r2SCAN+rVV10//rev-vdW-DF2 run on CH3CHOH adsorbed on Mo(110) precovered with 2.9 (CH3)3CN per nm², 1.75 nm² cell (remark: the same calculation in rev-vdW-DF2 missed its lab check on clean surfaces; the clean surface's cell may differ in width) finished: change in adsorption energy from the clean surface (positive if weaker) = 0.34 eV
rev-vdW-DF2 run on CH3 adsorbed on Ru(10-15) precovered with 0.6 cymene per nm², 1.69 nm² cell, cymene: p-cymene (remark: this method missed its lab check on clean surfaces; the search may have missed a lower arrangement of the layer; the clean surface's cell may differ in width) finished: change in adsorption energy from the clean surface (positive if weaker) = 0.02 eV